First-principles data

Crystal, Symmetry, Functional, Result
potassium silver bromide (K5AgBr6), C2/m, r²SCAN+rVV10, mean atoms-in-molecules (AIM) basin volume for K 21.5 Å3; mean atoms-in-molecules (AIM) basin volume for Ag 22.3 Å3; mean atoms-in-molecules (AIM) basin volume for Br 43.6 Å3
Li2CuAl2 intermetallic, R-3m, DFT-r2SCAN, mean atoms-in-molecules (AIM) basin volume for Li 3.4 Å3; mean atoms-in-molecules (AIM) basin volume for Cu 27.7 Å3; mean atoms-in-molecules (AIM) basin volume for Al 17.0 Å3
cesium sodium aluminum fluoride (Cs2NaAl3F12), R-3m, DFT-r2SCAN, mean atoms-in-molecules (AIM) basin volume for Cs 35.5 Å3; mean atoms-in-molecules (AIM) basin volume for Na 7.9 Å3; mean atoms-in-molecules (AIM) basin volume for Al 3.0 Å3; mean atoms-in-molecules (AIM) basin volume for F 14.3 Å3
La4NiZn3, P4/mmm, DFT-r2SCAN, mean atoms-in-molecules (AIM) basin volume for La 24.8 Å3; mean atoms-in-molecules (AIM) basin volume for Ni 23.9 Å3; mean atoms-in-molecules (AIM) basin volume for Zn 26.5 Å3
Pd5Al2 intermetallic, Pnma, DFT-r2SCAN, mean atoms-in-molecules (AIM) basin volume for Pd 17.7 Å3; mean atoms-in-molecules (AIM) basin volume for Al 6.2 Å3
Ag4Au7Al intermetallic, P-3m1, DFT-r2SCAN, mean atoms-in-molecules (AIM) basin volume for Ag 16.3 Å3; mean atoms-in-molecules (AIM) basin volume for Au 19.3 Å3; mean atoms-in-molecules (AIM) basin volume for Al 7.0 Å3
potassium nickel phosphide (KNi2P2), C2/m, DFT-r2SCAN, mean atoms-in-molecules (AIM) basin volume for K 21.3 Å3; mean atoms-in-molecules (AIM) basin volume for Ni 13.2 Å3; mean atoms-in-molecules (AIM) basin volume for P 23.3 Å3
strontium nickel copper antimonide (Sr2NiCu3Sb4), P-4m2, DFT-r2SCAN, mean atoms-in-molecules (AIM) basin volume for Sr 19.3 Å3; mean atoms-in-molecules (AIM) basin volume for Ni 16.7 Å3; mean atoms-in-molecules (AIM) basin volume for Cu 16.6 Å3; mean atoms-in-molecules (AIM) basin volume for Sb 28.8 Å3
C10H18CdO9, C2/c, r²SCAN+rVV10, mean atoms-in-molecules (AIM) basin volume for Cd 14.6 Å3; mean atoms-in-molecules (AIM) basin volume for H 3.8 Å3; mean atoms-in-molecules (AIM) basin volume for C 9.1 Å3; mean atoms-in-molecules (AIM) basin volume for O 17.3 Å3
Sc6Rh2Zn intermetallic, Immm, DFT-r2SCAN, mean atoms-in-molecules (AIM) basin volume for Sc 15.0 Å3; mean atoms-in-molecules (AIM) basin volume for Rh 30.2 Å3; mean atoms-in-molecules (AIM) basin volume for Zn 33.3 Å3
strontium yttrium copper telluride (SrYCuTe3), Pnma, r²SCAN+rVV10, mean atoms-in-molecules (AIM) basin volume for Sr 20.4 Å3; mean atoms-in-molecules (AIM) basin volume for Y 16.0 Å3; mean atoms-in-molecules (AIM) basin volume for Cu 16.2 Å3; mean atoms-in-molecules (AIM) basin volume for Te 41.3 Å3
rubidium thallium yttrium fluoride (Rb2TlYF6), P21/c, DFT-r2SCAN, mean atoms-in-molecules (AIM) basin volume for Rb 27.1 Å3; mean atoms-in-molecules (AIM) basin volume for Tl 30.3 Å3; mean atoms-in-molecules (AIM) basin volume for Y 12.3 Å3; mean atoms-in-molecules (AIM) basin volume for F 18.3 Å3